Computed values

compound & space group & system & observed & theory & result \\
\hline
CuNiLa & #51 & - & - & r2SCAN & elastic constant (C44) 14.9 GPa; elastic constant (C55) 14.8 GPa; elastic constant (C66) 17.6 GPa \\
InGa8 & I4/mmm & - & - & r2SCAN & interband ε2 (0.5 eV) 112; interband ε2 (0.75 eV) 55; interband ε2 (1 eV) 51; interband ε2 (1.25 eV) 49; interband ε2 (1.5 eV) 45; interband ε2 (2 eV) 17 \\
Sn3Pt4MgSr2 & #115 & - & - & r2SCAN & calculated band gap 0.0 eV \\
AlMnF5 & #15 & - & AlMnF5 (phase not stated): ordered moment 4.05 μB (for Mn, 1.2 K) & HSE06 & sizes of the largest moments within atomic spheres (Mn) 4.21 μB \\
EuHP4O12 & #2 & - & - & r2SCAN & other spins edge below the valence band top 0.34 eV; other spins edge above the conduction band bottom 3.80 eV \\
Pd3NiSi4 & #11 & - & - & r2SCAN & states at the Fermi level 0.26 per eV per atom \\
Ni2Ce3B2N3 & #139 & - & - & r2SCAN & states at the Fermi level per eV per atom of its element (Ce 5d) 0.39; states at the Fermi level per eV per atom of its element (Ce 4f) 0.97; states at the Fermi level per eV per atom of its element (Ni 3d) 0.63; states at the Fermi level per eV per atom of its element (B 2p) 0.20; states at the Fermi level per eV per atom of its element (N 2p) 0.045 \\
SrFeTi(PO4)3 & R3c & - & - & r²SCAN+U & electron density of states mass 31 m_e; effective density of conduction states at 300 K 4.4e+21 per cm³; distance to the next conduction band of its spin 0.03 eV; hole mass 2.5 m_e; hole density of states mass 2.7 m_e; effective density of valence states at 300 K 1.1e+20 per cm³ \\
Ru2SrO6 & #162 & - & - & r2SCAN & quadrupole coupling size (Ru) 55.4 MHz; highest NQR line (Ru) 16.6 MHz; field gradient Vzz (O) -4.11 ×10²¹ V/m²; field gradient's asymmetry (O) 0.93; quadrupole coupling size (O) 2.54 MHz; highest NQR line (O) 0.680 MHz \\
Zn3AuAg3 & #65 & - & - & r2SCAN & electrons per atom (filled shells, Ag 4d) 9.9; band centre from the Fermi level (filled shells, Ag 4d) -5.02 eV; electrons per atom (filled shells, Au 5d) 9.8; band centre from the Fermi level (filled shells, Au 5d) -5.04 eV; electrons per atom (filled shells, Zn 3d) 10; band centre from the Fermi level (filled shells, Zn 3d) -7.68 eV \\
KMgInP2 & C2/m & - & - & r²SCAN+rVV10 & mean Bader charge (K) 0.81 e; mean Bader charge (Mg) 1.62 e; mean Bader charge (In) 0.82 e; mean Bader charge (P) -1.62 e \\
Fe3B7O13F & R3c & - & - & r²SCAN+U shifted to the HSE06 gap & refractive index at 589 nm (across c) 1.70; refractive index at 589 nm (along c) 1.68 \\
TiK2Si3O9 & #146 & - & - & r2SCAN & gap slope with pressure 16.7 meV/GPa; calculated gap slope with log volume -0.82 eV; calculated least direct gap slope with log volume -0.61 eV; hydrostatic bulk modulus 49.1 GPa \\
Ag6ZrMg5 & #71 & - & - & r2SCAN & unscreened plasma energy of free electrons 3.96 eV; least unscreened plasma energy over polarisations 3.09 eV; lowest plasmon 8.71 eV; plasmonic quality −ε1/ε2 at 633 nm 0.83; sunlight absorbed by an opaque piece 28 %; daylight through a 10 nm film 25 % \\
TaMoIrPt & Pmmm & 193Ir Mössbauer spectrum & - & r2SCAN & isomer shift against Ir metal (Ir) 0.77 mm/s \\
FeLaSrO4 & #107 & - & - & r²SCAN+U shifted to the HSE06 gap & refractive index at long wavelengths 2.10; electronic permittivity 4.42; refractive index at 589 nm 2.17; birefringence at long wavelengths 0.001; birefringence at 589 nm 0.006; Abbe number 23 \\
cubic SnCsBr3 & #221 & - & - & r²SCAN+SOC & valence spin splitting 0.00 meV; valence spin splitting coefficient α 0.00 eV Å; conduction spin splitting 0.00 meV; conduction spin splitting coefficient α 0.00 eV Å \\
NaRb2Cs3Br6 & #12 & - & - & r²SCAN+rVV10 & quadrupole coupling size (Na) 0.324 MHz; highest NQR line (Na) 0.170 MHz \\
ULiRbCl6 & #163 & - & - & r²SCAN+U & other spins edge below the valence band top 1.53 eV; other spins edge above the conduction band bottom 0.92 eV \\
ZnNb3 & #221 & - & - & r2SCAN & unscreened plasma energy of free electrons 6.31 eV; lowest plasmon 19.42 eV; sunlight absorbed by an opaque piece 37 %; daylight through a 10 nm film 15 %; mean interband ε2 from 800 to 2500 nm 30 \\
Ir4Ce2LiSi3 & #115 & - & - & r2SCAN & mean Bader basin volume (Li) 2.9 Å³; mean Bader basin volume (Ce) 18.8 Å³; mean Bader basin volume (Ir) 23.7 Å³; mean Bader basin volume (Si) 11.5 Å³ \\
K2NaGaO3 & Cmme & - & - & r²SCAN shifted to the HSE06 gap & refractive index at 589 nm (along a) 1.69; refractive index at 589 nm (along b) 1.69; refractive index at 589 nm (along c) 1.67 \\
Cs2(NH3)H2 & Cm & - & - & r2SCAN & calculated least direct gap 3.41 eV \\
La5NiTe2 & Pbam & - & - & r²SCAN+rVV10 & elastic constant (C44) 37.4 GPa; elastic constant (C55) 35.1 GPa; elastic constant (C66) 23.6 GPa \\